formula & space group & method & remark & E_mix (ref. ZrAu2Al and ZrPd2Al, both Fm-3m) [meV per atom] \\
\hline
ZrPdAuAl & Imm2, #44 & r2SCAN meta-GGA & doubtful: the cell and its end members may not have kept one structure & -5.159 \\